BEEF-vdW run on AuFe4Zr (F-43m, cubic) finished: mean atomic volume = 14.2 A^3/atom
PBEsol run on CaCdSe7Zn5 (R3m, rhombohedral) finished: mean atomic volume = 24.5 A^3/atom
PET-OMAD-S (machine-learned potential) run on stannite-type CdCu2SiTe4, +1% (001) biaxial strain finished: mean atomic volume = 27.6 A^3/atom
r2SCAN-L run on GaPt5 (P-62m, hexagonal) finished: mean atomic volume = 15.5 A^3/atom
HSE06 run on AlB2GaP4 (Amm2, orthorhombic), -3% (001) biaxial strain finished: mean atomic volume = 15.0 A^3/atom
GFN1-xTB (tight binding) run on GaIn3N4 (Pmn21, orthorhombic) finished: mean atomic volume = 16.1 A^3/atom
PET-MAD-S 1.6 (machine-learned potential) run on Fr2I2K2O (I4/mmm, tetragonal) finished: mean atomic volume = 43.3 A^3/atom
PET-OMat-S (machine-learned potential) run on Al2In2Sb5Tl (Imm2, orthorhombic) finished: mean atomic volume = 34.3 A^3/atom
LC-ωPBE run on AgBi4LaS8 (R3m, rhombohedral) finished: mean atomic volume = 28.5 A^3/atom
MACE-MPA-0 (machine-learned potential) run on FeInRh2 (Fm-3m, cubic) finished: mean atomic volume = 15.4 A^3/atom
PBEsol run on Au2MgSc (Fm-3m, cubic) finished: mean atomic volume = 18.0 A^3/atom
r²SCAN run on Au4V (I4/mmm, tetragonal), +3% (001) biaxial strain finished: mean atomic volume = 16.9 A^3/atom
rigid-ion Morse (force field) run on GeMg3O8Zn3 (C2/m, monoclinic) finished: mean atomic volume = 9.9 A^3/atom
EAM (force field) run on Ag5Cu3 (P4/mmm), -1.5% uniaxial strain along [110] finished: mean atomic volume = 15.0 A^3/atom
MACE-MPA-0 (machine-learned potential) run on Ge2O8SiSn (P2/m, monoclinic) finished: mean atomic volume = 10.0 A^3/atom
PBEsol run on Ag2AlInMgSr (C2/m, monoclinic) finished: mean atomic volume = 23.0 A^3/atom
WC run on BaZnBiF (P4/nmm) finished: mean atomic volume = 24.3 A^3/atom
SOGGA run on AuGaI4 (I-4) finished: mean atomic volume = 36.5 A^3/atom
r2SCAN+rVV10 run on MgO3Zn2 (P-3m1, trigonal) finished: mean atomic volume = 9.5 A^3/atom
MACE-MPA-0 (machine-learned potential) run on B2C2Y (P4/mbm, tetragonal) finished: mean atomic volume = 10.2 A^3/atom
PET-OMAD-S (machine-learned potential) run on C2GeMg3N6 (C2/m, monoclinic) finished: mean atomic volume = 11.7 A^3/atom
HSEsol run on AlIn2 (I4/mcm, tetragonal) finished: mean atomic volume = 22.9 A^3/atom
HSE06 run on VWRhPt (Pmmm) finished: mean atomic volume = 14.1 A^3/atom
r²SCAN run on CdHgS3SeZn2 (Pm, monoclinic) finished: mean atomic volume = 23.2 A^3/atom